Computed values

Crystal, Symmetry, Theory, Result
intermetallic Y2PtAg, Pmc2_1, r2SCAN, "Drude plasma energy ħΩ_p 3.28 eV; √⟨v_F²⟩ 4.04 ×10⁵ m/s; resistivity–mean free path product (ρλ) 19.3 ×10⁻¹⁶ Ω m²; ω_p,min 2.87 eV; ω_p,max 3.78 eV; resistivity × MFP along the best axis 14.4 ×10⁻¹⁶ Ω m²"
intermetallic NdPdTl, P-62m, r2SCAN, resistivity–mean free path product along the worst axis 28.2 ×10⁻¹⁶ Ω m²
KTlMg2F6 (potassium thallium magnesium fluoride), P4/mmm, r²SCAN with spin–orbit coupling, E_g (r2SCAN+SOC) 4.86 eV
MgMn2AuN (magnesium manganese gold nitride), P4/mmm, r2SCAN, width of the energy range where the principal components of Re ε differ in sign 0.00 eV; absorptive part ε_2 of the interband dielectric function averaged from 800 to 2500 nm 19